Relaxed structures from a DFT study of these cases:
- bis(cyclopentadienyl)dimethylhafnium adsorbed on a full inhibitor layer of pyridine (bound by pyridine → C5H4N* + ½ H2; 4.7 per nm²) on bare Cu(111)
- the reaction HfCp2Me2 → HfC11H13* + CH3* (HfCp2Me2 = bis(cyclopentadienyl)dimethylhafnium) at a full inhibitor layer of pyridine (bound by pyridine → C5H4N* + ½ H2; 4.7 per nm²) on bare Cu(111)
- the reaction [C5H4N]* + HfCp2Me2 → Me* + [C5H4N]Hf(C5H5)2Me* (HfCp2Me2 = bis(cyclopentadienyl)dimethylhafnium) at a full inhibitor layer of pyridine (bound by pyridine → C5H4N* + ½ H2; 4.7 per nm²) on bare Cu(111)
- bis(cyclopentadienyl)dimethylhafnium adsorbed on a full inhibitor layer of pyridine (bound by pyridine → C5H4N* + ½ H2; 4.7 per nm²), less one molecule per cell, on bare Cu(111)
- the reaction HfCp2Me2 → Hf(C5H5)2Me* + Me* (HfCp2Me2 = bis(cyclopentadienyl)dimethylhafnium) at a full inhibitor layer of pyridine (bound by pyridine → C5H4N* + ½ H2; 4.7 per nm²), less one molecule per cell, on bare Cu(111)
- the reaction [C5H4N]* + HfCp2Me2 → Me* + [C5H4N]Hf(C5H5)2Me* (HfCp2Me2 = bis(cyclopentadienyl)dimethylhafnium) at a full inhibitor layer of pyridine (bound by pyridine → C5H4N* + ½ H2; 4.7 per nm²), less one molecule per cell, on bare Cu(111)
- the reaction HfCp2Me2 → HfC11H13* + CH3* (HfCp2Me2 = bis(cyclopentadienyl)dimethylhafnium) at a full inhibitor layer of pyridine (bound by pyridine → C5H4N* + ½ H2; 4.7 per nm²), less one molecule per cell, on bare Cu(111)

They can include metastable forms and reference structures, such as a clean host or a free molecule. Learned potentials proposed many of the starting structures, and made any amorphous part.

A slab (C42Cu108H40HfN6), relaxed in r2SCAN+rVV10 with the first 54 atoms held:
197
Lattice="13.0813 0 0 -6.5407 11.3288 0 0 0 30" pbc="T T F"
Cu 2.907 0 6
Cu 7.267 0 6
Cu 11.628 0 6
Cu 0.727 1.259 6
Cu 5.087 1.259 6
Cu 9.448 1.259 6
Cu -1.454 2.518 6
Cu 2.907 2.518 6
Cu 7.267 2.518 6
Cu 0.727 3.776 6
Cu 5.087 3.776 6
Cu 9.448 3.776 6
Cu -1.454 5.035 6
Cu 2.907 5.035 6
Cu 7.267 5.035 6
Cu -3.634 6.294 6
Cu 0.727 6.294 6
Cu 5.087 6.294 6
Cu -1.454 7.553 6
Cu 2.907 7.553 6
Cu 7.267 7.553 6
Cu -3.634 8.811 6
Cu 0.727 8.811 6
Cu 5.087 8.811 6
Cu -5.814 10.07 6
Cu -1.453 10.07 6
Cu 2.907 10.07 6
Cu 1.454 0 8.056
Cu 5.814 0 8.056
Cu 10.174 0 8.056
Cu -0.727 1.259 8.056
Cu 3.634 1.259 8.056
Cu 7.994 1.259 8.056
Cu 1.454 2.518 8.056
Cu 5.814 2.518 8.056
Cu 10.174 2.518 8.056
Cu -0.727 3.776 8.056
Cu 3.634 3.776 8.056
Cu 7.994 3.776 8.056
Cu -2.907 5.035 8.056
Cu 1.454 5.035 8.056
Cu 5.814 5.035 8.056
Cu -0.727 6.294 8.056
Cu 3.634 6.294 8.056
Cu 7.994 6.294 8.056
Cu -2.907 7.553 8.056
Cu 1.454 7.553 8.056
Cu 5.814 7.553 8.056
Cu -5.087 8.811 8.056
Cu -0.727 8.811 8.056
Cu 3.634 8.811 8.056
Cu -2.907 10.07 8.056
Cu 1.454 10.07 8.056
Cu 5.814 10.07 8.056
Cu 2.171 1.246 10.05
Cu 8.702 7.531 10.046
Cu -0.005 0.013 10.103
Cu 8.716 0.011 10.142
Cu 6.55 1.24 10.057
Cu 4.361 2.485 10.147
Cu 8.745 2.502 10.105
Cu 6.517 3.775 10.132
Cu 10.9 3.774 10.064
Cu 0.01 5.004 10.112
Cu 4.355 4.999 10.094
Cu 8.702 5.016 10.142
Cu -2.217 6.286 10.09
Cu 2.174 6.274 10.072
Cu -0.007 7.544 10.065
Cu 4.363 7.554 10.104
Cu -2.174 8.811 10.103
Cu 2.176 8.807 10.07
Cu 6.53 8.784 10.136
Cu -4.397 10.052 10.073
Cu -0.015 10.066 10.124
Cu 4.377 10.062 10.119
Cu -2.163 11.309 10.1
Cu 10.905 1.248 10.15
Cu -0.009 2.515 10.17
Cu 2.18 3.761 10.152
Cu 6.517 6.271 10.154
Cu 7.289 2.48 12.039
Cu -3.627 11.265 12.041
Cu 2.921 2.391 12.145
Cu -1.465 5.104 12.084
Cu 2.871 5.112 12.138
Cu 0.696 6.34 12.118
Cu 5.019 6.271 12.147
Cu -1.445 7.529 12.106
Cu 2.847 7.577 12.088
Cu -3.664 8.816 12.053
Cu 0.729 8.788 12.108
Cu 2.893 10.016 12.101
Cu -5.795 10.086 12.139
Cu 11.677 0.027 12.182
Cu 9.426 1.145 12.22
Cu 5.158 1.182 12.159
Cu 0.78 1.257 12.182
Cu -1.469 2.616 12.186
Cu 5.058 3.646 12.225
Cu 9.497 3.797 12.153
Cu 7.218 4.913 12.215
Cu -3.62 6.357 12.166
Cu 7.325 7.522 12.174
Cu 5.09 8.717 12.196
Cu -1.519 9.938 12.243
Cu 0.72 11.305 12.203
Cu 0.69 3.896 12.256
C 1.819 2.079 13.816
C 10.295 3.038 13.849
C 4.101 5.594 13.796
C 8.282 6.686 13.825
C 6.172 0.312 13.858
C 5.626 10.658 13.932
N 4.484 4.297 14.034
N 5.606 9.292 14.03
N 9.766 1.791 14.067
N 1.135 3.238 14.089
N 7.631 5.505 14.08
N -1.191 10.572 14.113
H 2.781 0.374 14.693
H 7.143 2.004 14.748
H 3.348 7.385 14.705
H -3.788 8.343 14.715
H -2.019 4.797 14.816
C 6.502 1.15 14.938
C 2.239 1.29 14.9
C 3.673 6.365 14.893
C 8.799 7.4 14.919
H 12.411 1.145 15.049
C 10.66 3.8 14.971
C 12.399 0.063 15.103
H 5.899 7.584 15.145
C 5.88 8.666 15.18
C 9.619 1.294 15.293
H 4.66 2.721 15.338
C 0.846 3.596 15.34
C 4.414 3.77 15.259
C 7.497 5.043 15.322
C -1.674 10.339 15.333
H 9.221 0.287 15.359
H 6.976 4.099 15.429
H -2.326 9.477 15.429
H 0.308 4.53 15.461
H 0.951 7.032 16.103
C 6.009 0.909 16.211
C 1.938 1.654 16.203
C 3.7 5.851 16.178
C 8.666 6.923 16.214
C 10.486 3.299 16.256
C 6.069 10.752 16.315
C 9.958 2.023 16.426
C 1.212 2.816 16.43
C 4.062 4.52 16.367
C 7.995 5.723 16.425
C 6.114 9.362 16.352
H 0.988 9.874 16.382
C -1.376 11.151 16.418
H 3.381 8.709 16.625
H 2.252 1.028 17.032
H 6.273 1.57 17.031
H 3.427 6.468 17.026
H 10.762 3.903 17.115
C 0.473 6.88 17.061
H -4.007 7.479 17.052
H -1.109 8.445 17.069
H 12.756 0.004 17.22
H 6.316 8.819 17.268
C 1.624 9.919 17.253
H 9.82 1.581 17.407
H 0.93 3.124 17.429
H 4.057 4.064 17.351
H 7.871 5.307 17.417
C 2.879 9.285 17.388
H -1.791 10.927 17.394
C -0.623 7.624 17.571
H 1.626 5.201 17.948
C 0.813 5.904 18.025
C 1.348 10.597 18.461
C 3.392 9.593 18.672
H 0.453 11.152 18.692
C -0.958 7.1 18.839
Hf 1.34 8.153 19.02
C -0.067 6.043 19.122
H 4.334 9.256 19.073
H 3.741 6.547 19.28
C 2.445 10.399 19.336
H -1.733 7.466 19.495
H -0.031 5.472 20.038
C 2.964 6.918 19.959
H 2.524 10.778 20.342
H 2.544 6.045 20.469
H 3.479 7.524 20.714
H -0.442 9.497 20.821
C 0.379 8.781 20.948
H -0.031 7.921 21.487
H 1.113 9.261 21.604

A slab (C42Cu108H40HfN6), relaxed in r2SCAN+rVV10 with the first 54 atoms held:
197
Lattice="13.0813 0 0 -6.5407 11.3288 0 0 0 30" pbc="T T F"
Cu 2.907 0 6
Cu 7.267 0 6
Cu 11.628 0 6
Cu 0.727 1.259 6
Cu 5.087 1.259 6
Cu 9.448 1.259 6
Cu -1.454 2.518 6
Cu 2.907 2.518 6
Cu 7.267 2.518 6
Cu 0.727 3.776 6
Cu 5.087 3.776 6
Cu 9.448 3.776 6
Cu -1.454 5.035 6
Cu 2.907 5.035 6
Cu 7.267 5.035 6
Cu -3.634 6.294 6
Cu 0.727 6.294 6
Cu 5.087 6.294 6
Cu -1.454 7.553 6
Cu 2.907 7.553 6
Cu 7.267 7.553 6
Cu -3.634 8.811 6
Cu 0.727 8.811 6
Cu 5.087 8.811 6
Cu -5.814 10.07 6
Cu -1.453 10.07 6
Cu 2.907 10.07 6
Cu 1.454 0 8.056
Cu 5.814 0 8.056
Cu 10.174 0 8.056
Cu -0.727 1.259 8.056
Cu 3.634 1.259 8.056
Cu 7.994 1.259 8.056
Cu 1.454 2.518 8.056
Cu 5.814 2.518 8.056
Cu 10.174 2.518 8.056
Cu -0.727 3.776 8.056
Cu 3.634 3.776 8.056
Cu 7.994 3.776 8.056
Cu -2.907 5.035 8.056
Cu 1.454 5.035 8.056
Cu 5.814 5.035 8.056
Cu -0.727 6.294 8.056
Cu 3.634 6.294 8.056
Cu 7.994 6.294 8.056
Cu -2.907 7.553 8.056
Cu 1.454 7.553 8.056
Cu 5.814 7.553 8.056
Cu -5.087 8.811 8.056
Cu -0.727 8.811 8.056
Cu 3.634 8.811 8.056
Cu -2.907 10.07 8.056
Cu 1.454 10.07 8.056
Cu 5.814 10.07 8.056
Cu 2.169 1.239 10.045
Cu 8.703 7.531 10.047
Cu 8.72 0.008 10.142
Cu 13.073 0.003 10.097
Cu 6.55 1.234 10.05
Cu 10.907 1.243 10.146
Cu 4.353 2.477 10.129
Cu 8.746 2.499 10.098
Cu 2.178 3.756 10.145
Cu 6.517 3.768 10.118
Cu 10.9 3.774 10.057
Cu 0.008 5.004 10.107
Cu 4.352 4.995 10.088
Cu 8.7 5.019 10.13
Cu -2.217 6.287 10.089
Cu 2.174 6.271 10.072
Cu 6.514 6.269 10.146
Cu -0.006 7.542 10.065
Cu 4.36 7.545 10.104
Cu -2.173 8.811 10.111
Cu 2.174 8.803 10.07
Cu 6.528 8.778 10.129
Cu -4.397 10.045 10.072
Cu -0.015 10.063 10.128
Cu 4.374 10.054 10.115
Cu -2.164 11.302 10.096
Cu -0.009 2.511 10.153
Cu 7.291 2.473 12.03
Cu -3.629 11.26 12.038
Cu 5.158 1.177 12.132
Cu 2.908 2.381 12.139
Cu 9.491 3.805 12.125
Cu -1.464 5.103 12.081
Cu 2.866 5.101 12.133
Cu 0.697 6.337 12.117
Cu 5.017 6.255 12.147
Cu -1.438 7.536 12.107
Cu 2.844 7.569 12.094
Cu -3.66 8.815 12.066
Cu 0.728 8.788 12.113
Cu 2.896 10.011 12.101
Cu -5.796 10.071 12.132
Cu 11.673 0.011 12.18
Cu 9.441 1.15 12.224
Cu 0.77 1.239 12.152
Cu -1.468 2.615 12.163
Cu 5.053 3.625 12.19
Cu 0.683 3.891 12.241
Cu 7.204 4.909 12.193
Cu -3.614 6.362 12.163
Cu 7.333 7.512 12.165
Cu 5.092 8.699 12.189
Cu 0.731 11.301 12.199
Cu -1.518 9.951 12.278
C 6.222 0.37 13.849
C 1.772 2.044 13.795
C 10.276 3.106 13.829
C 4.15 5.545 13.797
C 8.361 6.612 13.837
C 5.617 10.63 13.928
N 4.453 4.221 13.993
N 5.613 9.264 14.021
N 9.81 1.837 14.056
N 1.082 3.2 14.064
N 7.609 5.485 14.05
N -1.215 10.695 14.136
H 2.691 0.322 14.675
H 7.279 2.041 14.677
H 3.482 7.332 14.747
H -2.119 4.91 14.781
H -3.638 8.186 14.802
C 2.165 1.246 14.881
C 6.593 1.232 14.897
C 10.605 3.897 14.943
C 3.749 6.295 14.917
C 8.843 7.298 14.965
C 12.374 0.032 15.104
H 12.379 1.113 15.054
H 5.929 7.555 15.129
H 4.492 2.587 15.231
C 4.317 3.65 15.193
C 5.89 8.637 15.17
C 9.692 1.346 15.289
C 0.763 3.544 15.311
H 6.759 4.136 15.347
C 7.348 5.042 15.279
H 9.354 0.32 15.363
H 0.195 4.459 15.423
C -1.733 10.561 15.358
H -0.349 8.458 15.524
H -2.46 9.765 15.48
H 1.28 6.417 15.97
H 1.144 10.31 16.146
C 6.089 1.068 16.178
C 1.86 1.61 16.184
C 10.446 3.404 16.233
C 3.726 5.735 16.185
C 8.564 6.85 16.247
C 3.995 4.376 16.325
H 3.069 8.474 16.276
C 6.096 9.33 16.349
C 6.034 10.719 16.316
C 5.169 0.051 16.419
C 9.986 2.104 16.414
C 1.132 2.772 16.406
C 7.798 5.701 16.413
C -0.423 7.781 16.361
C 0.447 6.692 16.597
H 2.17 0.985 17.014
H 6.395 1.739 16.974
C 1.716 10.064 17.026
H 10.685 4.033 17.085
H 3.47 6.334 17.053
H -4.146 7.386 17.112
C 2.727 9.076 17.101
H 6.159 11.297 17.225
H 3.937 3.881 17.287
H 6.295 8.788 17.265
H 9.866 1.667 17.398
H 0.846 3.078 17.404
H 7.561 5.311 17.395
C -1.388 7.797 17.391
H -1.801 11.221 17.401
H -2.167 8.531 17.524
C 0.002 6.019 17.761
H 0.469 5.16 18.215
C -1.129 6.705 18.254
C 1.601 10.662 18.302
C 3.234 9.065 18.419
Hf 0.828 8.275 18.492
H 7.439 0.102 18.585
H 4.001 8.41 18.8
H -1.673 6.467 19.155
C 2.532 10.038 19.162
H 2.538 6.205 19.527
H -1.172 10.064 19.511
C 1.81 6.897 19.97
C -0.528 9.299 19.961
H 2.654 10.24 20.215
H -1.193 8.577 20.446
H 1.057 6.28 20.472
H 2.344 7.464 20.74
H 0.05 9.799 20.745

A slab (C30Cu108H24N6), relaxed in r2SCAN+rVV10 with the first 54 atoms held:
168
Lattice="13.0813 0 0 -6.5407 11.3288 0 0 0 25" pbc="T T F"
Cu 2.907 0 6
Cu 7.267 0 6
Cu 11.628 0 6
Cu 0.727 1.259 6
Cu 5.087 1.259 6
Cu 9.448 1.259 6
Cu -1.454 2.518 6
Cu 2.907 2.518 6
Cu 7.267 2.518 6
Cu 0.727 3.776 6
Cu 5.087 3.776 6
Cu 9.448 3.776 6
Cu -1.454 5.035 6
Cu 2.907 5.035 6
Cu 7.267 5.035 6
Cu -3.634 6.294 6
Cu 0.727 6.294 6
Cu 5.087 6.294 6
Cu -1.454 7.553 6
Cu 2.907 7.553 6
Cu 7.267 7.553 6
Cu -3.634 8.811 6
Cu 0.727 8.811 6
Cu 5.087 8.811 6
Cu -5.814 10.07 6
Cu -1.453 10.07 6
Cu 2.907 10.07 6
Cu 1.454 0 8.056
Cu 5.814 0 8.056
Cu 10.174 0 8.056
Cu -0.727 1.259 8.056
Cu 3.634 1.259 8.056
Cu 7.994 1.259 8.056
Cu 1.454 2.518 8.056
Cu 5.814 2.518 8.056
Cu 10.174 2.518 8.056
Cu -0.727 3.776 8.056
Cu 3.634 3.776 8.056
Cu 7.994 3.776 8.056
Cu -2.907 5.035 8.056
Cu 1.454 5.035 8.056
Cu 5.814 5.035 8.056
Cu -0.727 6.294 8.056
Cu 3.634 6.294 8.056
Cu 7.994 6.294 8.056
Cu -2.907 7.553 8.056
Cu 1.454 7.553 8.056
Cu 5.814 7.553 8.056
Cu -5.087 8.811 8.056
Cu -0.727 8.811 8.056
Cu 3.634 8.811 8.056
Cu -2.907 10.07 8.056
Cu 1.454 10.07 8.056
Cu 5.814 10.07 8.056
Cu 8.696 7.532 10.046
Cu -0.001 0.017 10.098
Cu 8.715 0.011 10.134
Cu 2.175 1.248 10.052
Cu 6.547 1.244 10.061
Cu 10.904 1.249 10.146
Cu 8.743 2.504 10.102
Cu 6.521 3.778 10.141
Cu 10.9 3.773 10.061
Cu 0.009 5 10.112
Cu 4.358 4.997 10.098
Cu 8.702 5.02 10.144
Cu -2.222 6.284 10.089
Cu 2.173 6.271 10.069
Cu -0.011 7.541 10.062
Cu 4.365 7.55 10.11
Cu -2.181 8.808 10.094
Cu 2.176 8.804 10.063
Cu 6.526 8.792 10.139
Cu -4.398 10.056 10.078
Cu -0.017 10.065 10.111
Cu 4.376 10.064 10.119
Cu -2.161 11.315 10.106
Cu -0.006 2.513 10.171
Cu 4.369 2.485 10.162
Cu 2.182 3.76 10.15
Cu 6.513 6.272 10.161
Cu 7.3 2.479 12.047
Cu -3.627 11.269 12.045
Cu 2.934 2.396 12.147
Cu -1.47 5.101 12.083
Cu 2.874 5.102 12.137
Cu 0.693 6.334 12.11
Cu -1.452 7.518 12.1
Cu 2.84 7.575 12.08
Cu -3.673 8.816 12.052
Cu 0.725 8.783 12.093
Cu 2.882 10.016 12.092
Cu -5.804 10.104 12.147
Cu 11.686 0.035 12.17
Cu 9.419 1.133 12.216
Cu 5.166 1.188 12.2
Cu 0.794 1.266 12.19
Cu -1.47 2.612 12.179
Cu 5.081 3.657 12.244
Cu 9.497 3.798 12.15
Cu 7.238 4.924 12.227
Cu 5.006 6.266 12.172
Cu -3.63 6.367 12.174
Cu 7.302 7.543 12.165
Cu 5.067 8.72 12.206
Cu -1.518 9.923 12.206
Cu 0.708 11.303 12.181
Cu 0.688 3.888 12.256
C 1.869 2.093 13.832
C 10.295 3.029 13.837
C 4.038 5.531 13.811
C 8.207 6.793 13.826
C 6.002 0.337 13.861
C 5.661 10.666 13.918
N 5.528 9.31 14.049
N 9.778 1.776 14.057
N 1.164 3.244 14.087
N 4.558 4.289 14.08
N 7.665 5.558 14.08
N -1.143 10.453 14.078
H 2.89 0.433 14.744
H 3.087 7.254 14.679
H -4 8.535 14.728
H 7.016 1.961 14.824
H -2.027 4.793 14.796
C 2.323 1.34 14.931
C 3.521 6.28 14.887
C 8.67 7.548 14.92
C 6.511 1.014 14.982
H -0.532 1.161 14.997
C 10.662 3.793 14.957
C 12.451 0.085 15.078
H 5.614 7.619 15.221
C 5.681 8.7 15.228
H 9.265 0.262 15.348
C 9.648 1.275 15.284
C 0.899 3.638 15.333
C 4.568 3.801 15.323
C 7.6 5.072 15.319
H -1.702 8.934 15.343
C -1.24 9.916 15.292
H 4.944 2.792 15.438
H 7.188 4.074 15.423
H 0.356 4.572 15.432
C 2.039 1.739 16.228
C 10.497 3.29 16.241
C 3.581 5.798 16.184
C 8.58 7.056 16.213
C 6.394 0.476 16.256
C 6.01 10.795 16.314
C 9.985 2.009 16.414
C 1.305 2.902 16.438
C 4.117 4.533 16.41
C 8.036 5.793 16.422
C 5.909 9.411 16.394
C -0.761 10.567 16.421
H 3.205 6.394 17.009
H 6.794 1.01 17.113
H 2.386 1.147 17.07
H 10.767 3.894 17.102
H -4.156 7.652 17.052
H 12.722 0.061 17.206
H 6.013 8.882 17.334
H 9.862 1.572 17.397
H 1.068 3.253 17.435
H 4.159 4.103 17.403
H 7.957 5.362 17.412
H -0.855 10.106 17.396

A slab (C42Cu108H40HfN6), relaxed in r2SCAN+rVV10 with the first 54 atoms held:
197
Lattice="13.0813 0 0 -6.5407 11.3288 0 0 0 30" pbc="T T F"
Cu 2.907 0 6
Cu 7.267 0 6
Cu 11.628 0 6
Cu 0.727 1.259 6
Cu 5.087 1.259 6
Cu 9.448 1.259 6
Cu -1.454 2.518 6
Cu 2.907 2.518 6
Cu 7.267 2.518 6
Cu 0.727 3.776 6
Cu 5.087 3.776 6
Cu 9.448 3.776 6
Cu -1.454 5.035 6
Cu 2.907 5.035 6
Cu 7.267 5.035 6
Cu -3.634 6.294 6
Cu 0.727 6.294 6
Cu 5.087 6.294 6
Cu -1.454 7.553 6
Cu 2.907 7.553 6
Cu 7.267 7.553 6
Cu -3.634 8.811 6
Cu 0.727 8.811 6
Cu 5.087 8.811 6
Cu -5.814 10.07 6
Cu -1.453 10.07 6
Cu 2.907 10.07 6
Cu 1.454 0 8.056
Cu 5.814 0 8.056
Cu 10.174 0 8.056
Cu -0.727 1.259 8.056
Cu 3.634 1.259 8.056
Cu 7.994 1.259 8.056
Cu 1.454 2.518 8.056
Cu 5.814 2.518 8.056
Cu 10.174 2.518 8.056
Cu -0.727 3.776 8.056
Cu 3.634 3.776 8.056
Cu 7.994 3.776 8.056
Cu -2.907 5.035 8.056
Cu 1.454 5.035 8.056
Cu 5.814 5.035 8.056
Cu -0.727 6.294 8.056
Cu 3.634 6.294 8.056
Cu 7.994 6.294 8.056
Cu -2.907 7.553 8.056
Cu 1.454 7.553 8.056
Cu 5.814 7.553 8.056
Cu -5.087 8.811 8.056
Cu -0.727 8.811 8.056
Cu 3.634 8.811 8.056
Cu -2.907 10.07 8.056
Cu 1.454 10.07 8.056
Cu 5.814 10.07 8.056
Cu 10.895 3.765 10.038
Cu 8.697 7.541 10.046
Cu -0.002 0.018 10.104
Cu 8.715 0.014 10.144
Cu 2.175 1.248 10.058
Cu 6.544 1.233 10.072
Cu 10.901 1.244 10.147
Cu 8.735 2.5 10.106
Cu 2.189 3.755 10.141
Cu 6.52 3.771 10.135
Cu 0.013 5.012 10.103
Cu 4.364 4.996 10.092
Cu 8.698 5.022 10.124
Cu -2.218 6.301 10.091
Cu 2.163 6.274 10.076
Cu -0.01 7.545 10.051
Cu 4.374 7.555 10.092
Cu -2.167 8.809 10.121
Cu 2.167 8.807 10.078
Cu 6.53 8.791 10.14
Cu -4.394 10.059 10.073
Cu -0.014 10.056 10.139
Cu 4.38 10.064 10.116
Cu -2.16 11.312 10.116
Cu -0.005 2.512 10.157
Cu 4.368 2.479 10.169
Cu 6.517 6.271 10.156
Cu -1.494 5.063 12.028
Cu 7.283 2.471 12.055
Cu 9.483 3.807 12.117
Cu 2.879 5.099 12.114
Cu 0.685 6.329 12.128
Cu -1.447 7.516 12.139
Cu 2.891 7.571 12.054
Cu -3.667 8.819 12.053
Cu 0.736 8.768 12.127
Cu 2.901 10.025 12.093
Cu -5.796 10.096 12.137
Cu -3.632 11.27 12.056
Cu 11.679 0.035 12.181
Cu 5.174 1.18 12.229
Cu 9.43 1.163 12.237
Cu 0.784 1.268 12.195
Cu 2.927 2.389 12.16
Cu -1.464 2.611 12.159
Cu 5.062 3.653 12.242
Cu 0.695 3.882 12.216
Cu 7.221 4.914 12.21
Cu 5.022 6.275 12.156
Cu -3.644 6.362 12.153
Cu 7.308 7.536 12.174
Cu 5.092 8.731 12.206
Cu 0.738 11.28 12.211
Cu -1.538 9.969 12.263
C 1.8 2.139 13.834
C 10.365 3.123 13.801
C 4.034 5.604 13.793
C 8.228 6.716 13.819
C -0.041 7.436 13.805
C 6.214 0.247 13.866
C 5.599 10.682 13.946
N 4.501 4.337 14.044
N 9.804 1.9 14.059
N 1.136 3.317 14.079
N 7.638 5.504 14.074
N 5.524 9.321 14.058
H -1.056 7.433 14.236
H 0.432 8.36 14.158
N -1.182 10.478 14.15
H 0.51 6.61 14.28
H 7.197 1.934 14.678
H -1.929 4.908 14.703
H 3.135 7.348 14.687
H -3.927 8.425 14.712
H 2.741 0.445 14.758
C 6.585 1.068 14.912
C 2.211 1.374 14.938
C 10.737 3.923 14.895
C 3.528 6.352 14.874
C 8.709 7.456 14.912
H -0.636 1.174 15.042
C 12.385 0.094 15.11
H 5.699 7.617 15.204
C 5.73 8.7 15.224
H 1.498 9.991 15.207
C 9.634 1.461 15.303
C 0.873 3.721 15.32
C 4.477 3.825 15.277
C 7.536 5.03 15.315
C -1.755 10.39 15.345
H 9.185 0.482 15.399
H 4.816 2.8 15.37
H 7.078 4.053 15.42
H 0.361 4.672 15.421
H -2.52 9.625 15.456
C 1.927 1.785 16.232
C 10.553 3.475 16.196
C 3.556 5.846 16.164
C 8.595 6.976 16.209
H -0.063 8.072 16.249
C 1.577 9.574 16.204
C 6.149 0.875 16.262
C 6.011 10.789 16.332
C 9.995 2.219 16.409
C 1.237 2.974 16.432
C 4.045 4.558 16.371
C 7.993 5.74 16.418
C 5.97 9.401 16.394
C -1.472 11.232 16.423
C 0.759 8.557 16.747
H 6.127 1.777 16.863
H -2.248 4.102 17.037
H 3.189 6.446 16.99
H -4.114 7.559 17.047
H 2.239 1.179 17.077
H 3.275 10.708 17.104
H 12.732 0.047 17.228
C 2.498 9.967 17.206
H -2.217 11.311 17.207
H 6.12 8.864 17.322
H 9.841 1.826 17.407
H 1.001 3.336 17.425
H 4.065 4.112 17.358
H 7.887 5.32 17.411
H -1.767 8.534 17.913
Hf 0.231 10.606 18.041
C 1.179 8.312 18.079
H 7.647 2.306 18.397
C 2.263 9.173 18.353
C -1.539 9.267 18.695
H 0.739 7.6 18.759
H -2.461 9.838 18.868
C 7.302 1.517 19.047
H 5.083 1.79 19.054
H 2.806 9.233 19.284
C 5.95 1.247 19.399
H 9.189 0.509 19.639
H -1.349 8.702 19.617
C 8.114 0.571 19.702
C 5.941 0.147 20.28
C 0.729 11.039 20.455
H -1.473 11.021 20.717
H 1.047 10.205 21.061
